Calculated properties

## amorphous Al2O3 with a surface OH density of 7.2 nm⁻², band of the symmetric Al-O stretch of OH bonded to two Al (one mode per cell), 1.1 nm² cell
rev-vdW-DF2 results
remark: not checked against measurements; one small patch, and a learned potential made the glass; less sure, as it couples to atoms that were held
infrared intensity I_⊥ (per cell, field perpendicular to the surface plane): 17 km/mol

## diamond cubic Si (Fd-3m), Au on Si's site next to interstitial Fe, charge 0, spin 3/2, about Cs symmetry, nucleus: Fe with 9 Si at 2.40 to 2.91 Å and 1 Au at 2.56 Å, part of the defect and with the most spin
hybrid DFT (HSE06) results
net spin within the atom's Voronoi cell: 2.916 electrons
PAW-sphere s spin population of the atom: 0.025 electrons
integrated p spin density inside the atomic PAW sphere: 0.017 electrons
d-projected spin magnetization within the atom's PAW sphere: 2.839 electrons

## α-quartz SiO2(10-10) with a vicinal silanol density of 7.6 nm⁻², etch step (*O)3SiF + HF(g) + NH3(g) → (*O)2SiF2 + *OH + NH3(g) (HF breaking the Si-O back bond, with NH3 as the proton's relay), 1.31 nm² cell
HSE06-D3(BJ)//r2SCAN+rVV10 results
remark: not checked against measurements; the reference surface relaxed to a lower form
relative energy of the separated products (separated reactants = 0): 0.23 eV
overall reaction energy at the best site identified (reactants and products both separated): -0.27 eV
energy of reaction from infinitely separated reactants to surface-bound products prior to desorption: -0.13 eV

## Si30B8O72 model of borosilicate glass with four B for every 15 Si, one He atom, at one cell's bottleneck, in a ring of 8 Si, 2 B and 10 O atoms, centred 2.48 Å from the nearest atom of the undisturbed glass, closest contact He to O 2.55 Å, at the transition state
r2SCAN+rVV10 results
remark: the glass is a bond-switching model
highest harmonic eigenfrequency of the guest with the glass immobilised: 340 1/cm
harmonic vibrational frequency of the guest's 2nd highest mode with the glass atoms frozen: 160 1/cm

## GaN (P63mc), Cu_Ga at an (a+c)-type threading mixed dislocation, Burgers vector 1/3⟨11-23⟩, line along [0001], glide plane (1-100), lowest core structure found, one defect per 10.4 Å of line
HSE06 on r2SCAN geometries results
remark: the same calculation in r2SCAN missed its lab check in Si; may not be converged with the cell's size; the clean core glided as it trapped holes
E_b to the dislocation (E_b > 0 attractive), E_F − E_VBM = 1 eV: 2.34 eV
E_b to the dislocation (E_b > 0 attractive), E_F − E_VBM = 2.79 eV: 2.01 eV

## TaCl5 adsorbed on Al-terminated Al3Ta(110) precovered with 5.0 C2H5 per nm², 1.4 nm² cell
rev-vdW-DF2 results
remark: this method missed its lab check on clean surfaces
adsorption energy E_ads (negative = bound): -0.42 eV

## W(CO)6 adsorbed on bare monoclinic HfO2(001), coverage 0.95 per nm², intact
r2SCAN+rVV10 results
remark: the surface is metastable, as it has a lower form; a bond of the surface opens
adsorbate net charge from Bader analysis: -0.14 e
vacuum energy level shift on adsorption: 0.40 eV

## 4H-SiC, pair made of C on the Si site and Si-site Ti, 4H polytype, charge -1, spin 1/2, on the quasi-cubic site of Si and the quasi-cubic site of Si, about C1 symmetry
r2SCAN on HSE06 geometries results
total carbon spin population: 0.16 electrons
total silicon spin population: 0.18 electrons
total titanium spin population: 0.66 electrons

## CoCl2(10-14) with one added CoCl2 unit, reaction CoI2* → CoI2(g) at the added Co atom (originally bonded to 4 Cl), 1.49 nm² cell
rev-vdW-DF2//r2SCAN+rVV10 results
remark: not checked against measurements; its electronic state is in doubt
etch product desorption energy: 1.58 eV

## gallium zinc oxide (amorphous, 1 Ga per 2 Zn), Zn atom (bonded to 4 O; 3.78 Å from the defect) at an O vacancy (charge +2; the missing O was bonded to 2 Ga and 1 Zn; nearest metals Zn at 2.8 Å, Ga at 2.9 Å, Ga at 3.0 Å, Zn at 3.0 Å and Ga at 3.3 Å)
HSE06 on r2SCAN geometries results
remark: such values missed their lab check; a learned potential made the glass; includes a lasting rearrangement of the glass
⁶⁷Zn quadrupolar coupling constant C_Q: 27.1 MHz

## hydroxylated cubic bixbyite Y2O3(111) (3.1 bridging OH/nm²), surface Y atom (bonded to 5 O, and to O of the adsorbate; 1.3 Å below the adsorbate-free surface's top heavy atom) beside the adsorbed product of the step OH* + CF3COOH → O2CCF3* + H2O, coverage 0.52 per nm²
HSE06 ΔSCF on r2SCAN+rVV10 geometries results
remark: its lab check passed, but had no case like this; the product may have lower forms; less sure for a transition metal in a compound
E_B(Y 3d5/2) − E_B(substrate Y 3d5/2): 0.21 eV

## H-terminated Ge(001)-(2×1) except at the reaction site, reaction H* + Br* → HBr(g) (recombinative desorption) at the two atoms of one dimer (Ge-H and Sn-Br), 2.56 nm² cell
rev-vdW-DF2//r2SCAN+rVV10 results
remark: not checked against measurements
reaction energy including product desorption: 1.74 eV
reaction energy with products still adsorbed: 1.50 eV
desorption energy E_des (gaseous product): 0.24 eV

## wurtzite BeO (P63mc), Ce on Be's site
G0W0@r2SCAN + r2SCAN relaxation energies results
remark: less sure for a partly filled d or f shell; an unsure finite-size correction; the host's gap may be too narrow; not converged with the cell's size; not checked against measurements
ε(+2/+1) − E_v: 3.49 eV

## a free-standing (001) film of 6 cation layers cut from monoclinic (P21/c) Hf0.5Zr0.5O2, Hf and Zr in alternate planes, 2×1 cell, bare, doped with 2 Dy for Hf and 1 O vacancy per 53 Å² cell, dopants in the middle layers
r2SCAN+rVV10 results
remark: not checked against measurements; its sign can depend on which middle layer the dopants took
change in vacuum level difference upon doping (initially higher-E_vac face minus initially lower-E_vac face): -0.63 eV

## diffusion of the interstitial N along the (011) twin boundary in MnP-type NiSi
RPBE results
remark: not checked against measurements; some host atoms leave their sites in the lowest form
migration barrier E_m, [100] direction: 1.06 eV
migration barrier E_m, [01-1] direction: 1.06 eV
excess migration barrier over bulk for the easiest direction: 0.32 eV
migration barrier in the easiest direction minus the bulk's, plus the segregation energy: -0.09 eV

## amorphous In-Zn oxide (In:Zn = 1:3), O atom (bonded to 1 In and 3 Zn; 3.92 Å from the defect) at interstitial H (charge +1; as a hydroxyl; nearest metals Zn at 2.3 Å, Zn at 2.5 Å, Zn at 2.5 Å, Zn at 2.5 Å and In at 2.6 Å)
DFT (r2SCAN) results
remark: not checked against measurements; a learned potential made the glass; without the cell's charged background, about 0.2 eV higher per unit of positive charge; with the core hole its sign may differ
initial-state contribution to the O 1s binding energy shift from the average over O atoms in the defect-free film: 0.41 eV
O 1s binding energy shift without final-state effects, relative to the same atom in the absence of the defect: 0.18 eV